{"compound": "TaCo2", "space_group": "Fd-3m, no. 227", "system": "Co-site In, 1 in 16", "method": "optB88-vdW", "remark": "doubtful: it includes the strain energy of another functional's geometry", "substitutional energy [eV]": 1.71}
{"compound": "HgAlGaSe2", "space_group": "C2/m, no. 12", "method": "PET-MAD-S 1.6 (machine-learned potential)", "Hill shear modulus [GPa]": 10.55, "E_Hill [GPa]": 26.45, "maximum phonon frequency at Γ (simulation cell) [1/cm]": 395.8, "mixing enthalpy with respect to C2/m HgGa2Se2 and C2/m HgAl2Se2 [meV per atom]": -13.81, "νH": 0.254, "longitudinal acoustic velocity (polycrystalline average) [km s⁻¹]": 2.418}